Computed values

Task: estimate the r²SCAN result for Ca₆FeCrN₆ in P-6, No. 174.
Answer: elastic shear modulus 51 GPa and E-modulus 126 GPa

Task: estimate the band alignment in G0W0 (on r2SCAN's bands) result for In₂(O₂)F₄(100) in C2/m, No. 12.
Answer: ionization energy (G0W0) 9.34 eV and E_vac − E_CBM (G0W0, most stable face) 4.48 eV

Task: estimate the HSE result for thallium tellurite in Pban, No. 50.
Answer: theoretical band gap 2.91 eV

Q: What does r2SCAN+rVV10 give for Pb2MgSe3 in P-3m1?
A: The ρ_calc is 7.17 g/cm^3, the formation energy with respect to competing phases is 43 meV per atom and the atomisation energy per atom is 3.58 eV per atom.

Q: What does r²SCAN give for NdBeB₂ON₃ in P31c, No. 159 (remark: 4f moments left out)?
A: The magnetic moment per atom is 0.00 μ_B/atom.

Q: What does r²SCAN give for Ba₅Cu₂Cr₂O₇Te₂(112) in I4/mmm, No. 139 (on: cation)?
A: The energy of adsorption of CO at a metal or metalloid ion site is -1.17 eV.

Task: estimate the r²SCAN result for Ni₁₂Ga₄C₃ in Im-3m, No. 229.
Answer: average volume per atom 10.6 Å³ per atom

Q: What does r²SCAN give for Co₅Ga₂As₂(0001) in R-3m, No. 166 (slab: large)?
A: The ΔE_ads(COOH) at the r²SCAN level is -0.03 eV, the ΔE_ads(HCOO) at the r²SCAN level is -0.02 eV and the adsorption energy of COOH relative to that of HCOO at the r²SCAN level is 0 eV.

Task: estimate the G0W0@r2SCAN (with r2SCAN's spin-orbit coupling added) result for CaHgO₂ in R-3m, No. 166.
Answer: theoretical smallest direct gap from G0W0 with spin-orbit coupling 4.79 eV and theoretical difference between the direct and fundamental band gaps (G0W0+SOC) 0.48 eV

Task: estimate the r²SCAN result for La3AgSnS7 in P63.
Answer: formation energy from the elements -1.76 eV per atom

Q: What does HSE give for Na5Au3Hf4O12 in Cmcm?
A: The theoretical band gap is 3.29 eV.

Task: estimate the r²SCAN result for the (010) surface of Gd2Zr2O7 in Amm2 (remark: perhaps lowered by a distortion).
Answer: surface energy γ 1.18 J m-2

Q: What does G0W0@r2SCAN, with the vacuum from r2SCAN give for BaBON(11-20) in R3c, No. 161 (remark: a learned potential puts a cut that couldn't be used 0.08 J/m² lower)?
A: The ionization energy (G0W0) is 3.43 eV and the electron affinity from one-shot GW is -1.38 eV.

Q: What does r2SCAN+rVV10 give for LiNbSeS(10-13) in P6₃mc, No. 186 (remark: may be polar)?
A: The surface energy γ is 1.26 J m-2.

Task: estimate the r2SCAN+rVV10 result for ZnReO₃F₃ in Pmn2₁, No. 31.
Answer: formation energy from the elements -2.14 eV per atom

Q: What does r2SCAN+rVV10 give for Mg2Ga2Te2S3 in P-3m1?
A: The ρ_calc is 4.16 g/cm^3, the formation energy with respect to competing phases is 22 meV per atom and the atomisation energy per atom is 3.69 eV per atom.

Task: estimate the r²SCAN result for CrIr₃ in Pm-3m, No. 221.
Answer: K0 315 GPa

Q: What does HSE give for Ba₂BiSbO₆ in R-3, No. 148?
A: The theoretical band gap is 2.87 eV.

Task: estimate the r²SCAN result for the H interstitial (Hᵢ) in Mg₂HfZr₄TiN₈ in C2/m, No. 12.
Answer: single-atom hydrogen binding energy in the host -1.63 eV, change in cell volume induced by one extra hydrogen atom 3.1 Å3 and net cell magnetic moment change ΔM for one added H atom 0.00 μB

Task: estimate the r²SCAN result for AuInGa₂As₂Te₂ in P-4m2, No. 115.
Answer: K0 57 GPa

Task: estimate the r2SCAN+rVV10 result for Cs₃Pd₄Sn₂ in Fmm2, No. 42.
Answer: formation energy from the elements -0.34 eV per atom

Task: estimate the r²SCAN result for TlZnRhSe3 in R3m.
Answer: formation energy from the elements -0.60 eV per atom

Task: estimate the r²SCAN result for perovskite lanthanum indate(120).
Answer: surface energy γ 1.31 J m-2

Q: What does r²SCAN give for MgSnF4 in Pnna?
A: The magnetic moment per atom is 0.00 μ_B/atom.

Q: What does HSE give for GaZr2O4(AsO4) in I-4?
A: The theoretical band gap is 5.39 eV.

Q: What does revTPSS give for CuSbTe in P3m1, No. 156?
A: The ρ_calc is 6.95 g/cm^3 and the electronic density of states at the Fermi level N(EF) is 0.38 per eV per atom.

Q: What does an estimate of Ce³⁺'s light (r2SCAN+U ΔSCF and a learned potential's force constants) give for CASN in Cc, No. 9?
A: The estimated Stokes shift for trivalent cerium is 0.35 eV and the predicted full width at half maximum of each of the two Ce³⁺ emission sub-bands at 300 K is 238 meV.

Q: What does r²SCAN give for RhCuAl₂ in Cmme, No. 67?
A: The magnetic moment per atom is 0.00 μ_B/atom.

Task: estimate the r²SCAN result for Ti₅Pt₂B₈ in P-3m1, No. 164.
Answer: K0 237 GPa

Q: What does r2SCAN+rVV10 give for MnIn₁₇Ga₁₈As₃₅S in Pm, No. 6?
A: The formation energy from the elements is -0.38 eV per atom.

Task: estimate the r²SCAN result for the (120) surface of MgZnO2 in Pmc21.
Answer: surface energy γ 1.32 J m-2

Q: What does HSE06+D3 give for CaNiSb₂ in I-42d, No. 122?
A: The average volume per atom is 21.9 Å³ per atom.